Simulation summary

Formula & Space group & System & Theory & Result \\
\hline
K$_2$Rb$_2$OI$_2$ & No. 139 & - & r2SCAN+rVV10 & B$_0$ 17 GPa \\
NiCl$_2$O$_8$ & No. 148 & - & r2SCAN+U+rVV10 & heat of formation -0.2 eV/atom \\
EuH & Fm-3m & (111) surface & RPBE & DFT-RPBE adsorption energy E$_{ads}$ of H -0.74 eV \\
Mg2CdS3 & Cc & (010) surface & HSE06, as a correction to r2SCAN+rVV10 & ionisation potential at the HSE06 level 7.14 eV; depth of the HSE06 conduction band minimum below the vacuum level 3.50 eV \\